Within transition-state theory on HSE06-D3(BJ)//r2SCAN+rVV10, the reaction O-[C4H12NSi]* + Zr(NMe2)4 → O-Zr(NMe2)3* + [C4H12NSi]NMe2 (Zr(NMe2)4 = tetrakis(dimethylamido)zirconium) at a full inhibitor layer of bis(dimethylamino)dimethylsilane (bound by SiMe2(NMe2)2 + H* → SiC4H12N* + C2H7N; 2.1 per nm²), less one molecule per cell, on a-SiO2 (4.1 OH/nm²) (cell footprint 1.45 nm², gas pressure set to 10 Pa) (remark: not checked against measurements; one patch of a glass that a learned potential made; the reference layer relaxed to a lower form; the slab has a lower form; with estimated vibrations) is found to have a log10 of the rate constant from the adsorbed state in s⁻¹ at 250 °C of -5.9.